When Rb2YBiO4 (P2/m, No. 10) is calculated with DFT (r2SCAN), the ΔE_hull is 69 meV per atom, the cohesive energy (E_coh) is 4.56 eV/atom, the ρ_calc is 6.22 g/cm^3 and the formation energy with SOC is -2.093 eV/atom.